First-principles data

Q: What does DFT-PBEsol give for Mg2Ge2S3Se [C2/m, No. 12]?
A: The volume per atom is 19.0 A^3/atom.

Task: estimate the PET-OMAD-S (machine-learned potential) result for SnCdSSe [P2/m, No. 10] ((001)-plane biaxial strain: -2.4%).
Answer: volume per atom 22.5 A^3/atom